Calculated properties

Compound & Space group & Case & Theory & ⟨dNN⟩ [Å] & Separation of the film's two opposite outermost atomic planes [Å] & Shortest interatomic distance d_min [Å] \\
\hline
La3Cu2 & I4/mmm & (101) slab, film 7.1 angstroms in thickness & r2SCAN & 2.977 & 5.902 & 2.941 \\
thallium hexafluorogermanate & Fm-3m & (110) slab, film 12.0 angstroms in thickness & r2SCAN & 2.054 & 11.36 & 1.794 \\